DFT results

According to PBE0-D3(BJ)//ωB97X-D3(BJ), the gas-phase dissociative electron attachment e⁻ + Rh(CO)4 → Rh(CO)3⁻ + CO (remark: not checked against measurements) has a thermodynamic threshold (T = 0 K) of -1.27 eV.

According to RPBE + a Boltzmann size-effect model, LuRu in Pm-3m, No. 221 (orientation-averaged, single crystal, diffuse surface scattering (p = 0)) (remark: not checked against measurements; its bulk resistivity comes from a calculation that missed its lab check) has an electrical resistivity as a 5 nm thin film at 295 K of 17.3 μΩ cm, an electrical resistivity as a 10 nm thin film at 295 K of 13.5 μΩ cm, an electrical resistivity as a 20 nm thin film at 295 K of 11.5 μΩ cm and an electrical resistivity as a 50 nm thin film at 295 K of 10.3 μΩ cm.